## am-InGaZnO4, O atom (bonded to 2 In and 1 Ga at 1.83 to 2.21 Å), defect-free, melt-quenched sample 8
LAK on r²SCAN geometries results
remark: such values missed their lab check; a learned potential made the glass
nuclear quadrupole coupling constant C_Q of ¹⁷O: -4.70 MHz

## amorphous In-Ga-Zn oxide (In:Ga:Zn = 3:1:2), O atom (bonded to 1 Ga and 3 Zn; 2.95 Å from the defect) at interstitial H (charge +1; as a hydroxyl; nearest metals Zn at 2.4 Å, In at 2.5 Å, In at 2.7 Å, Ga at 3.0 Å and In at 3.0 Å)
HSE06 on r²SCAN geometries results
remark: such values missed their lab check; a learned potential made the glass
nuclear quadrupole coupling constant C_Q of ¹⁷O: -0.62 MHz

## amorphous InGaZnO_x (In/Ga/Zn molar ratio 3/1/1), O atom (bonded to 4 In; 2.83 Å from the defect) at an O vacancy holding one H (charge -1; as H on metal; the missing O was bonded to 3 In; nearest metals In at 1.8 Å, In at 2.0 Å, In at 2.5 Å, Zn at 2.6 Å and In at 3.6 Å)
r2SCAN results
remark: such values missed their lab check; a learned potential made the glass; metals trap two of the electrons, and in HSE06 such forms are almost never as stable as charge +1
nuclear quadrupole coupling constant C_Q of ¹⁷O: 3.52 MHz
electric field gradient asymmetry parameter: 0.45

## amorphous InGaZnO_x (In/Ga/Zn molar ratio 10/1/1), O atom (bonded to 3 In and 1 Zn at 1.99 to 2.63 Å), defect-free, melt-quenched sample 4
HSE06 on r²SCAN geometries results
remark: such values missed their lab check; a learned potential made the glass
nuclear quadrupole coupling constant C_Q of ¹⁷O: 3.68 MHz

## amorphous InGaZnO_x (In/Ga/Zn molar ratio 2/1/1), O atom (bonded to 2 In and 1 Ga; 3.68 Å from the defect) at interstitial H (charge -1; as H on metal; nearest metals In at 1.8 Å, Ga at 2.6 Å, Zn at 2.7 Å, Zn at 2.7 Å and In at 2.7 Å)
LAK on r²SCAN geometries results
remark: such values missed their lab check; a learned potential made the glass; usually not the lowest form at this charge; includes a lasting rearrangement of the glass
nuclear quadrupole coupling constant C_Q of ¹⁷O: 4.70 MHz

## amorphous In-Zn oxide (In:Zn = 1:3), O atom (bonded to 1 In and 3 Zn; 3.37 Å from the defect) at interstitial H (charge -1; as H on metal; nearest metals Zn at 1.7 Å, Zn at 1.7 Å, Zn at 2.9 Å, In at 2.9 Å and Zn at 3.1 Å)
r2SCAN results
remark: such values missed their lab check; a learned potential made the glass; usually not the lowest form at this charge
nuclear quadrupole coupling constant C_Q of ¹⁷O: 1.95 MHz
electric field gradient asymmetry parameter: 0.44

## a-In-Ga-O (cation ratio In:Ga = 1:5), O atom (bonded to 4 Ga at 1.92 to 2.28 Å), defect-free, melt-quenched sample 2
r²SCAN with semicore states results
remark: such values missed their lab check; a learned potential made the glass; the sign means little, as η is near 1
nuclear quadrupole coupling constant C_Q of ¹⁷O: 1.64 MHz

## amorphous InGaZnO_x (In/Ga/Zn molar ratio 4/2/3), O atom (bonded to 1 In, 1 Ga and 1 Zn at 1.84 to 2.20 Å), defect-free, melt-quenched sample 1
r²SCAN with semicore states results
remark: such values missed their lab check; a learned potential made the glass
nuclear quadrupole coupling constant C_Q of ¹⁷O: 4.92 MHz

## amorphous InGaZnO_x (In/Ga/Zn molar ratio 1/3/2), O atom (bonded to 2 In, 1 Ga and 1 Zn; 3.94 Å from the defect) at interstitial H (charge +1; as a hydroxyl; nearest metals Zn at 2.4 Å, In at 2.5 Å, In at 2.8 Å, Ga at 2.9 Å and Zn at 2.9 Å)
HSE06 on r²SCAN geometries results
remark: such values missed their lab check; a learned potential made the glass
nuclear quadrupole coupling constant C_Q of ¹⁷O: -3.44 MHz

## a-Ga-Zn-O (cation ratio Ga:Zn = 2:1), O atom (bonded to 2 Ga and 1 Zn; 3.89 Å from the defect) at an O vacancy (charge +2; the missing O was bonded to 3 Ga; nearest metals Ga at 2.2 Å, Ga at 2.2 Å, Ga at 2.8 Å, Ga at 3.3 Å and Zn at 3.4 Å)
LAK on r²SCAN geometries results
remark: such values missed their lab check; a learned potential made the glass; includes a lasting rearrangement of the glass
nuclear quadrupole coupling constant C_Q of ¹⁷O: 5.53 MHz

## amorphous In-Ga-Zn oxide (In:Ga:Zn = 4:1:1), O atom (bonded to 2 In and 1 Ga; to 3 In and 1 Ga without the defect; 2.30 Å from the defect) at interstitial H (charge -1; as H on metal; nearest metals In at 1.8 Å, In at 2.0 Å, In at 2.9 Å, In at 3.0 Å and Ga at 3.0 Å)
LAK on r²SCAN geometries results
remark: such values missed their lab check; a learned potential made the glass; usually not the lowest form at this charge
nuclear quadrupole coupling constant C_Q of ¹⁷O: 5.34 MHz

## amorphous InGaZnO_x (In/Ga/Zn molar ratio 5/1/6), O atom (bonded to 1 In, 1 Ga and 2 Zn at 1.92 to 2.15 Å), defect-free, melt-quenched sample 2
r²SCAN with semicore states results
remark: such values missed their lab check; a learned potential made the glass
nuclear quadrupole coupling constant C_Q of ¹⁷O: -2.00 MHz